HSE06 on r2SCAN geometries gives an O atom (bonded to 2 Ga and 1 Zn at 1.82 to 1.98 Å) (the higher in coupling of 2 such) in a-GaZnO (Ga:Zn = 1:1) (defect-free, melt-quenched sample 2) (remark: such values missed their lab check; a learned potential made the glass) an oxygen-17 quadrupolar coupling C_Q of 5.66 MHz. ωB97M-V//ωB97X-D3(BJ) gives gaseous CH3 a GS spin multiplicity of 2. r2SCAN+rVV10 gives the reaction PH3(g) + H* → PH2* + H2(g) (exchange with a surface group; the two bonds swap partners) at a surface Si atom that is rebonded to a step on H-covered Si(001)-2×1 with rebonded SB steps (4.73 nm² cell) (remark: not checked against measurements) an adsorption energy before reaction (negative if bound) of -0.24 eV, a ΔE_rxn from the separated reactants to the separated products of -0.26 eV, an energy of reaction from isolated reactants to adsorbed products, before any product desorbs of -0.32 eV and a product desorption energy of 0.05 eV. RPBE on r2SCAN geometries predicts that glide by [100] on the (011) slip plane of WSi2 (I4/mmm, No. 139) (interplanar spacing 0.98 Å at the slip plane) (remark: not checked against measurements) has a γ_us (normal relaxation only) of 1922 mJ/m².